Crystal  System  Theory  Remark  Thermochemical threshold Eth(0 K) [eV]
the gas-phase dissociative ionization e⁻ + GeH2Br2 → GeHBr2 + H⁺ + 2 e⁻  -  CCSD(T)//ωB97X-D3(BJ)  not checked against measurements  17.00
reaction Ir(PF3)4(g) + e⁻ → Ir(PF3)3⁺(g) + PF3(g) + 2e⁻  -  B2GP-PLYP-D3(BJ)//ωB97X-D3(BJ)  not checked against measurements  9.36
electron-attachment-induced fragmentation of gaseous Sc(NH2) into NH2⁻ and a neutral scandium atom  -  ωB97M-V//ωB97X-D3(BJ)  not checked against measurements  2.91
gas-phase dissociative electron attachment e⁻ + SiCl3(NEt2) → SiCl3⁻ + NEt2  -  ωB97M-V//ωB97X-D3(BJ)  not checked against measurements  1.19
electron-impact fragmentation of SiClBrI gas into the cation SiClBr⁺ and the atomic anion I⁻  -  PBE0-D3(BJ)//ωB97X-D3(BJ)  not checked against measurements  7.95
the gas-phase ion-pair formation e⁻ + Te(SiH3)2 → Te(SiH3)⁻ + SiH3⁺ + e⁻  -  PBE0-D3(BJ)//ωB97X-D3(BJ)  not checked against measurements  8.56
the gas-phase ion-pair formation e⁻ + Me-amd → CH3NC(CH3)NCH2⁺ + H⁻ + e⁻  parent molecule: the neutral radical of the N,N'-dimethylacetamidinato ligand  CCSD(T)//ωB97X-D3(BJ)  not checked against measurements  9.48
gas-phase dissociative ionization e⁻ + SbH2(NHMe) → SbH(NHMe) + H⁺ + 2 e⁻  -  ωB97M-V//ωB97X-D3(BJ)  not checked against measurements  16.13